clean W(110) surface, HfCl4 adsorbed on a full inhibitor layer of aniline (bound by aniline → C6H6N* + ½ H2; 2.7 per nm²), less one molecule per cell,, 1.48 nm² cell | r2SCAN+rVV10 | minimum Cl(molecule)–W(surface) distance 2.59 angstrom | minimum Hf(molecule)–W(surface) distance 2.87 angstrom | z-position of the precursor Hf relative to the top heavy atom of the undisturbed layer 0.1 angstrom | total Bader charge of the adsorbed molecule -0.73 e